InGaZnO4 [P2/m, #10], (Sn_Ga–V_Zn) defect complex, Ga and Zn ordered in rows, charge -1 | DFT-r2SCAN | QTAIM charge of a single Zn atom 4.3 Å away from the defect centre 1.33 e | QTAIM charge of a single Ga atom 4.3 Å away from the defect centre 1.93 e
hydroxylated wurtzite ZnO(0001) with a bridging OH density of 5.6 × 10¹⁴ cm⁻², surface Zn atom (bonded to 4 O; 1.3 Å below the adsorbate-free surface's top heavy atom; one of 3 alike) beside reacted GaMe3 (split into C2H6Ga (on O) and CH3 (on Zn)), coverage 0.92 per nm² | r2SCAN on r2SCAN+rVV10 geometries (remark: the slab has an unscreened polarization field; other products may be lower) | Zn Bader charge (ground state) 1.28 e | Bader atomic charge q(Zn) in the core-hole final state, hole charge counted 1.85 e | range of initial-state Zn 2p3/2 core-level shifts among like atoms (max − min) 0.31 eV